DFT results

1. isolated Cu adatom on Cu(111) with in-surface Ir at a concentration of 1/4 ML: RPBE (remark: not checked against measurements; the added element's arrangement is assumed) minimum activation energy for surface diffusion by hopping 0.331 eV
2. a single Cu adatom on Co(0001) with Ga in a quarter of its top layer: RPBE (remark: not checked against measurements; the added element's arrangement is assumed) minimum activation energy for surface diffusion by hopping 0.332 eV
3. single Cu adatom on Mo(110) with Ru in a quarter of its top layer: r2SCAN+rVV10 (remark: not checked against measurements; the added element's arrangement is assumed) minimum activation energy for surface diffusion by hopping 0.395 eV
4. a single Mo adatom on two layers of pseudomorphic Re on Ru(0001): DFT (PBEsol) (remark: not checked against measurements; the added element's arrangement is assumed) minimum activation energy for surface diffusion by hopping 0.373 eV